## Ag2MgSe4Te (P2/m, monoclinic)
DFT (PBEsol) results
V/N: 21.6 Å^3/atom

## ordered Mo1.5W1.5Sn (R-3, rhombohedral)
HSE12 results
V/N: 16.3 Å^3/atom

## Co4RuZr (F-43m, cubic)
SevenNet-0 (machine-learned potential) results
V/N: 12.8 Å^3/atom

## Al3BIn2N6 (R3, rhombohedral)
r2SCAN meta-GGA results
V/N: 11.6 Å^3/atom

## CoIrSi2V2 (P-4m2, tetragonal), +2% uniaxial strain along [110]
DFT (PBEsol) results
V/N: 14.3 Å^3/atom

## As3In5PSb (Imm2, orthorhombic)
PET-OMAD-S (machine-learned potential) results
V/N: 28.8 Å^3/atom

## Cu5MgSn (P4/mmm, tetragonal)
DFT (PBEsol) results
V/N: 14.6 Å^3/atom

## Ge4Ni3SnY2 (P-4m2, tetragonal)
r2SCAN meta-GGA results
V/N: 17.2 Å^3/atom